Crystal  Symmetry  System  Theory  Remark  Result
Pt-Ru-Al compound Pt2RuAl4  No. 160  -  optB88-vdW  doubtful: it includes the strain energy of another functional's geometry  formation energy per atom -0.39 eV/atom
beta-oxygen  -  -  r2SCANh  -  theoretical VBM–CBM gap 3.61 eV
CsAgF4  P4/mmm  on the lattice of CsCuF4  SCAN  -  DOS within ~0.2 eV of E_F 0.195 states/eV per atom
Ta4Pd  Fmmm  on the lattice of Ta4Ni  TM  -  theoretical VBM–CBM gap 0.00 eV
Mg4SSe2Te  No. 121  -  PBEsol  -  VRH shear modulus G 14.73 GPa; VRH Young's modulus 40.02 GPa; elastic stiffness coefficient c11 58.38 GPa; elastic stiffness coefficient c12 41.55 GPa; elastic stiffness coefficient c13 41.67 GPa
Zn2GeSiN4  No. 82  -  PET-OMAD-S (machine-learned potential)  -  average volume per atom 10.8 A^3/atom
RbCdCl2Br  P4/mmm  -1% uniaxial strain along [001]  r2SCAN+D3(BJ)  -  average volume per atom 29.2 A^3/atom
Zr-Fe-Ga-Sn compound Zr6FeGaSn  No. 174  -2% (0001) biaxial strain  r2SCAN  -  lattice strain perpendicular to the (0001) planes 2.321 %